ZrSnSe4, sheet, -1.6% biaxial strain in its plane; DFT (PBEsol); work function: 5.59 eV
Ga₂Se₂Te, two-dimensional (2D) nanosheet; DFT (PBEsol) (remark: doubtful); work function: 5.40 eV